Compound  Symmetry  System  Method  Remark  Ionization energy [eV]
La2FePdO6(11-20)  R-3, No. 148  d_slab = 5.6 Å  PBEsol  not the ground state  5.20
CuSnBiTe3(010)  P21/m, No. 11  d_slab = 8.5 Å  HSE06  doubtful: this k-mesh is coarse for a metal  5.25
RbLiCd3O4(010)  Cm, No. 8  d_slab = 5.5 Å  PBEsol  -  4.64
Cs2GeF2Cl4(100)  I4/mmm, No. 139  d_slab = 7.0 Å  r²SCAN  -  7.03
HfZrO4  Pc  (010) surface, 10.1 Å film  PBE0@PBE  -  8.62
Ca3LaGe2(110)  Pmc21, No. 26  d_slab = 8.5 Å  PBEsol  -  3.25
Mg2HgS3  Fdd2  (010) surface, 18.2 Å film  optB88-vdW  -  6.49
KAgSe  P4/nmm  (100) surface, 17.8 Å film  r²SCAN  -  3.68